Simulation summary

HSE06 run on AlBN2 in R3m, neutral B antisite on the Al site, 52-atom cell, from the pure elements finished: defect formation enthalpy ΔH_f = 0.0 eV
r²SCAN run on BeZn2S3 in Imm2, Cu-for-Be substitution, 1 in 5 finished: cell length a = 3.716 Å, unit-cell parameter b = 11.15 Å, lattice constant c = 5.196 Å, average bond length at the dopant site (4 nearest neighbors) = 2.281 Å, relative change in volume per atom = 1.323 %
r2SCAN+SOC run on Ti3InN (010) surface in C2/m, 8.3 Å film finished: work function = 3.8 eV
r²SCAN run on SrNiCu2Ga4 in R-3m, Co-for-Ni substitution, 1 in 4 finished: average DOS within approximately ±0.4 eV of the Fermi level = 0.358 states/eV per atom